Computed values

- TaPt9Zn2 (P4/mmm): r2SCAN meta-GGA average volume per atom 15.0 Å3/atom
- VIr2Zn (P4/mmm): r2SCAN meta-GGA average volume per atom 13.7 Å3/atom
- CsIr(PO4)2 (C2/m): r2SCAN meta-GGA average volume per atom 15.3 Å3/atom
- KAgCd2Br6 (C2/c): r²SCAN+rVV10 average volume per atom 32.8 Å3/atom